- α-cristobalite SiO2(101) with 4.9 single silanols per nm², etch step (*NH)SiF2(CH3) + HF(g) + NH3(g) → *NH2 + NH3(g) + SiF3(CH3)(g) (HF breaking the last Si-N back bond, with NH3 as the proton's relay), 1.63 nm² cell: r2SCAN+rVV10 N–H distance of the newly created bond at the product geometry 1.01 Å